DFT results

formula & symmetry & method & average distance between Pb and its 15 nearest neighbours [Å] \\
\hline
CoSnPb & Ima2, no. 46 & r2SCAN & 3.218 \\